First-principles data

compound & case & theory & remark & result \\
\hline
Si(111) whose top-layer Si atoms each carry one H & etch step (*Si)GeHF2 + H2O(g) → *SiH + GeHF2(OH)(g) (H2O breaking the last Ge-Si back bond), 1.15 nm² cell & transition-state theory on ωB97M-V//r2SCAN+rVV10 with a CCSD(T) cluster correction & r2SCAN+rVV10 missed its lab check on barriers & log10 of the reaction rate per free site (s⁻¹) from the gas at 1 Torr and 25 °C -28.8; log10 of the reaction rate per free site (s⁻¹) from the gas at 1 Torr and 250 °C -15.4; log10 of the reaction rate per free site (s⁻¹) from the gas at 1 Torr and 600 °C -8.1; log10 of the surface reaction rate constant in s⁻¹ at 25 °C, from the adsorbed state -21.9; log10 of the surface reaction rate constant in s⁻¹ at 250 °C, from the adsorbed state -7.2 \\
(100)-(2×1) Si$_{0.5}$Ge$_{0.5}$ with one H on each dimer atom & etch step (*Si)SiF3 + HF(g) → *SiH + SiF4(g) (HF breaking the last Si-Si back bond; once the site has reacted with 2 HF), at a site where one Si atom starts bonded to F at 1.58, F at 1.59, F at 1.59, Si at 2.33 Å, 1.22 nm² cell & transition-state theory on ωB97M-V//r2SCAN+rVV10 with a CCSD(T) cluster correction & r2SCAN+rVV10 missed its lab check on barriers; one random arrangement of the alloy & log10 of the reaction rate per free site (s⁻¹) from the gas at 1 Torr and 25 °C -23.0; log10 of the reaction rate per free site (s⁻¹) from the gas at 1 Torr and 250 °C -12.1; log10 of the reaction rate per free site (s⁻¹) from the gas at 1 Torr and 600 °C -6.1; log10 of the surface reaction rate constant in s⁻¹ at 25 °C, from the adsorbed state -17.6; log10 of the surface reaction rate constant in s⁻¹ at 250 °C, from the adsorbed state -5.0 \\
2×1 reconstruction of the clean Ge(001) surface & reaction Si3H8(g) → SiH(SiH3)2* + H* (dissociative adsorption) at neighbouring atoms of two dimers in one row (bare Ge and bare Ge), 2.56 nm² cell & transition-state theory on RPBE//r2SCAN+rVV10 & r2SCAN+rVV10 missed its lab check on barriers & log10 of the reaction rate per free site in s⁻¹ from the gas at 1 Torr and 300 °C -6.3; log10 of the reaction rate per free site in s⁻¹ from the gas at 1 Torr and 400 °C -5.3; log10 of the reaction rate per free site in s⁻¹ from the gas at 1 Torr and 500 °C -4.6 \\
pristine GaAs(001) c(4×4)β & reaction AsH3(g) → AsH2* + H* (dissociative adsorption) at the two atoms of one dimer (bare As and bare As), the dimer is the middle one of its block, 1.28 nm² cell & transition-state theory on rev-vdW-DF2//r2SCAN+rVV10 & r2SCAN+rVV10 missed its lab check on barriers & log10 of the reaction rate per free site in s⁻¹ from the gas at 1 Torr and 400 °C -6.8; log10 of the reaction rate per free site in s⁻¹ from the gas at 1 Torr and 550 °C -4.9; log10 of the reaction rate per free site in s⁻¹ from the gas at 1 Torr and 700 °C -3.6; log10 of the surface reaction rate constant in s⁻¹, starting from the adsorbed state, at 400 °C 1.2; log10 of the surface reaction rate constant in s⁻¹, starting from the adsorbed state, at 550 °C 3.2 \\
otherwise H-covered 4H-SiC(000-1) with bilayer steps & reaction GeH4(g) → GeH3* + H* (dissociative adsorption) at two neighbouring atoms of a step's edge (bare Si and bare Si), 2.62 nm² cell & transition-state theory on RPBE//r2SCAN+rVV10 & r2SCAN+rVV10 missed its lab check on barriers; a barrierless path may exist; a spin crossing wasn't calculated; a structure isn't fully relaxed; its electronic state is in doubt & log10 of the reaction rate per free site in s⁻¹ from the gas at 1 Torr and 1100 °C 2.5; log10 of the reaction rate per free site in s⁻¹ from the gas at 1 Torr and 1350 °C 2.7; log10 of the reaction rate per free site in s⁻¹ from the gas at 1 Torr and 1600 °C 2.9 \\
amorphous SiO2 with 4.1 OH per nm² & etch step (*O)SiF3 + NH3(g) → *OH + SiF3(NH2)(g) (NH3 breaking the last Si-O back bond; once the site has reacted with 2 HF), at the Si that starts bonded to F at 1.56, F at 1.57, F at 1.57 and O at 1.60 Å, whose 1.60 Å bond breaks, 1.45 nm² cell & transition-state theory on RPBE//r2SCAN+rVV10 & r2SCAN+rVV10 missed its lab check on barriers; a higher saddle may lie on the way; one patch of a glass that a learned potential made; one site of one small amorphous model; the surface is metastable, as it has a lower form & log10 of the reaction rate per free site in s⁻¹ from the gas phase at 1 Torr and 250 °C -9.7; log10 of the reaction rate per free site in s⁻¹ from the gas phase at 1 Torr and 600 °C -5.1; log10 k (k in s⁻¹, reaction from the adsorbed state, 25 °C) -11.8; log10 k (k in s⁻¹, reaction from the adsorbed state, 250 °C) -1.1; log10 k (k in s⁻¹, reaction from the adsorbed state, 600 °C) 4.6 \\
β-Si$_3$N$_4$(0001) (NH$_2$: 6.0 nm⁻², NH: 6.0 nm⁻²) & etch step (*N)2(*NH)TiF + H2O(g) → (*N)2TiF(OH)···*NH2 (H2O adding across the Ti-N back bond (to *NH); Ti in place of the reacting Si atom), 1.50 nm² cell & transition-state theory on r2SCAN+rVV10 & this method missed its lab check on barriers & log10 of the reaction rate per free site in s⁻¹ from the gas phase at 1 Torr and 25 °C 0.5; log10 of the reaction rate per free site in s⁻¹ from the gas phase at 1 Torr and 250 °C 1.0; log10 of the reaction rate per free site in s⁻¹ from the gas phase at 1 Torr and 600 °C 1.3; log10 k (k in s⁻¹, reaction from the adsorbed state, 25 °C) 2.2; log10 k (k in s⁻¹, reaction from the adsorbed state, 250 °C) 6.1; log10 k (k in s⁻¹, reaction from the adsorbed state, 600 °C) 8.2 \\
clean TiN(100) surface & etch step *NH + HBr(g) → Br (on 1 Ti) + *NH-H (HBr splitting its H-Br bond; once the site has reacted with 1 HBr), 1.16 nm² cell & transition-state theory on r2SCAN+rVV10 & not checked against measurements & log10 of the reaction rate per free site (s⁻¹) from the gas at 1 Torr and 250 °C 4.3; log10 of the reaction rate per free site (s⁻¹) from the gas at 1 Torr and 600 °C 3.8; log10 of the surface reaction rate constant in s⁻¹ at 25 °C, from the adsorbed state 3.5; log10 of the surface reaction rate constant in s⁻¹ at 250 °C, from the adsorbed state 7.6; log10 of the surface reaction rate constant in s⁻¹ at 600 °C, from the adsorbed state 9.7 \\
otherwise bare AlAs(110) & reaction AsH3(g) + CH3* → AsH2* + CH4(g) (exchange with a surface group; the molecule's H atom bonds to the surface group's C atom, and the rest of the molecule stays on the surface) at a surface Al atom, a neighbouring As bears H, 1.36 nm² cell & transition-state theory on HSE06-D3(BJ)//r2SCAN+rVV10 & not checked against measurements; the barrier may be largely the molecule's release from another site & log10 of the reaction rate per free site in s⁻¹ from the gas at 1 Torr and 400 °C -3.3; log10 of the reaction rate per free site in s⁻¹ from the gas at 1 Torr and 550 °C -2.3; log10 of the reaction rate per free site in s⁻¹ from the gas at 1 Torr and 700 °C -1.6; log10 of the surface reaction rate constant in s⁻¹, starting from the adsorbed state, at 400 °C -0.8; log10 of the surface reaction rate constant in s⁻¹, starting from the adsorbed state, at 550 °C 1.5; log10 of the surface reaction rate constant in s⁻¹, starting from the adsorbed state, at 700 °C 3.1 \\
hydrogen-covered silicon (001)-2×1 surface with a single subsurface phosphorus atom immediately under the reacting site & reaction SiCl2(g) + H* → SiHCl2* (insertion in a surface bond) at a surface Si atom, 2.36 nm² cell & transition-state theory on HSE06-D3(BJ)//r2SCAN+rVV10 & not checked against measurements; a barrierless path may exist; its electronic state is in doubt; other bonds change too & log10 of the reaction rate per free site in s⁻¹ from the gas at 1 Torr and 600 °C 4.5; log10 of the reaction rate per free site in s⁻¹ from the gas at 1 Torr and 800 °C 4.0; log10 of the reaction rate per free site in s⁻¹ from the gas at 1 Torr and 1000 °C 3.8 \\
bare alpha-MoO$_3$(010) & ligand transfer O* + NbF5 → O-NbF4* + F*, which hands F to a top Mo atom (originally bonded to 6 O), 1.29 nm² cell & transition-state theory on ωB97M-V//r2SCAN+rVV10 & not checked against measurements; a higher saddle may lie on the way; a lower path may exist; the slab may be too thin & log10 of the reaction rate per free site (s⁻¹) from the gas at 1 Torr and 150 °C -7.1; log10 of the reaction rate per free site (s⁻¹) from the gas at 1 Torr and 250 °C -5.8; log10 of the reaction rate per free site (s⁻¹) from the gas at 1 Torr and 350 °C -4.8; log10 of the surface reaction rate constant in s⁻¹ at 150 °C, from the adsorbed state -2.3; log10 of the surface reaction rate constant in s⁻¹ at 250 °C, from the adsorbed state 0.4; log10 of the surface reaction rate constant in s⁻¹ at 350 °C, from the adsorbed state 2.2 \\
aminated monoclinic HfO2(001), with 3.8 bridging NH2 and 3.8 bridging OH per nm² & etch step *Hf + *OH + HI(g) → *Hf-I + H2O(g) (HI turning OH into H2O), 1.06 nm² cell & transition-state theory on RPBE//r2SCAN+rVV10 & not checked against measurements; the products lie above the transition state; the surface is metastable, as it has a lower form & log10 of the reaction rate per free site (s⁻¹) from the gas at 1 Torr and 25 °C -2.7; log10 of the reaction rate per free site (s⁻¹) from the gas at 1 Torr and 250 °C -0.6; log10 of the reaction rate per free site (s⁻¹) from the gas at 1 Torr and 600 °C 0.7 \\
bare α-Al2O3(0001) & etch step NF3(g) → F (on 1 Al) + NF2 (on 1 O) (NF3 breaking its N-F bond), 1.37 nm² cell & transition-state theory on RPBE//r2SCAN+rVV10 & not checked against measurements; a lower path may exist & log10 of the reaction rate per free site (s⁻¹) from the gas at 1 Torr and 25 °C -2.2; log10 of the reaction rate per free site (s⁻¹) from the gas at 1 Torr and 250 °C -0.3; log10 of the reaction rate per free site (s⁻¹) from the gas at 1 Torr and 600 °C 0.9 \\